Calculated properties

compound, space group, system, functional, remark, result
zincblende AlAs, -, "Sn interstitial migration, doubly positive", r2SCAN meta-GGA, -, migration energy Em for 3D transport 0.97 eV
PbIBr, Pnma, "I vacancy, in the growth that favours it most", r2SCAN+rVV10 with HSE06 band edges, further charges may be stable, defect formation enthalpy with the Fermi energy at midgap 0.46 eV
monoclinic CdCu2GeTe2Se2, "C2, #5", "Li_Cd defect, in the growth that favours it most", r2SCAN+rVV10 with HSE06 band edges, -, defect formation enthalpy with the Fermi energy at midgap 0.26 eV
BaSrIn2O5, "Ima2, #46", random-alloy phase, r2SCAN meta-GGA, -, formation energy from the elements -2.33 eV per atom